Simulation summary

| formula | space group | functional | magnetic moment [μB/atom] |
|---|---|---|---|
| CdSb₂S₃I₂ | C2/m | r2SCAN+rVV10 | 0.0 |